Computed values

1. low-cristobalite SiO₂(101) with 4.9 single silanol groups per square nanometre, reaction O-InMe(dmp)* + O3 → O-In(dmp)(OOOMe)* (oxidant's insertion; following O-H* + InMe2(dmp) → O-InMe(dmp)* + CH4; the grafted In is bonded to one O of the surface; dmp = 3-dimethylaminopropyl), 1.63 nm² surface cell: ωB97M-V//r²SCAN+rVV10 (remark: not checked against measurements) reaction energy (from the separated reactants to the product) -3.19 eV
2. breakdown of SiFCH₃ already adsorbed on Co/Si-terminated CoSi₂(110) into CH₃* and SiF*: optB88-vdW//rev-vdW-DF2 (remark: not checked against measurements) reaction energy (each species adsorbed separately) 0.00 eV
3. CH* + C2* formation from CHCC* on the (10-11) plane of ε-TaN with a terminating N layer: optB88-vdW//rev-vdW-DF2 (remark: not checked against measurements) reaction energy (each species adsorbed separately) -0.73 eV
4. *N(CH₃)₃ → *CH₃N(CH₂)CH₃ + *H on Ni₂Al₃(10-11) (Al-terminated): rev-vdW-DF2 (remark: not checked against measurements) reaction energy (each species adsorbed separately) -0.57 eV
5. bare tetragonal W2N(001), of the β-Mo2N type, etch step XeF2(g) → F (on 1 W) + XeF (near the surface, with no covalent bond to it) (XeF2 breaking its Xe-F bond), 1.46 nm² surface cell: r²SCAN+rVV10 (remark: not checked against measurements; the surface is metastable, as it has a lower form) reaction energy (from the separated reactants to the product) -4.69 eV
6. O split-off from surface-bound PtO(cod) on Pt(111), leaving Pt(cod)* and O*, cod: 1,5-cyclooctadiene: r²SCAN+rVV10//rev-vdW-DF2 (remark: this method puts whole depositions too far uphill) reaction energy (each species adsorbed separately) -0.60 eV
7. Si(100)-(2×1), with one H on each dimer atom, etch step (*Si)2(*SiH)SiH + H(g) → (*Si)2SiH2 + *SiH (H• breaking the Si-Si dimer bond; doped with P; P in place of a subsurface Si, two bonds from the site), 1.18 nm² cell: HSE06-D3(BJ)//r²SCAN+rVV10 (remark: not checked against measurements; a state is metallic, and so sensitive to the k-mesh; its electronic state is in doubt) reaction energy (from the separated reactants to the product, at the best site found) -1.86 eV
8. decomposition of surface-bound cyclo[CH(SiCl)CHCHCHCH] to surface cyclopentadienyl and surface SiCl on Ti₅Si₃(0001) terminated by both Si and Ti: rev-vdW-DF2 (remark: not checked against measurements; the program warned about an electronic state) reaction energy (each species adsorbed separately) -0.98 eV
9. CCCHC(CF)O* → CCCHC(C)O* + F* on θ-CuAl₂(101) (Al/Cu-terminated): r²SCAN+rVV10//rev-vdW-DF2 (remark: not checked against measurements) reaction energy (each species adsorbed separately) -2.04 eV
10. reaction Cu(Me-amd)* + H* → Cu* + HMe-amd* on Al/Cu-terminated η2-CuAl(001) (axes b < c < a), HMe-amd: N,N'-dimethylacetamidine, Me-amd: N,N'-dimethylacetamidinate: r²SCAN+rVV10//rev-vdW-DF2 (remark: this method puts whole depositions too far uphill) reaction energy (each species adsorbed separately) 0.39 eV
11. non-crystalline SiOCN with 11 atom % H (represented by Si₄₀O₄₀N₁₈C₁₀H₁₄), reaction Si-O + H2S → Si-SH + H-O of one molecule with one Si-O bond, for one 1.63 Å Si–O bond chosen for its low-energy transition state, attacked Si coordinated by 4 O, leaving O by 2 Si, Si–O–Si angle 156°: rev-vdW-DF2 on r²SCAN+rVV10 geometries (remark: the same calculation in r2SCAN+rVV10 missed its lab check on reaction energies; the glass is a bond-switching model) reaction energy (from the free gas and the empty glass, negative if favourable) 0.25 eV
12. CH₃OH(ads) → CH₃O(ads) + H(ads) on Mo(110) at a N(CH₃)₂ precoverage of 4.5 nm⁻², surface cell area 1.12 nm²: r²SCAN+rVV10//rev-vdW-DF2 (remark: not checked against measurements; the layer rearranges into a higher form than its reference, and a lower one may exist) reaction energy (each species adsorbed separately) -1.86 eV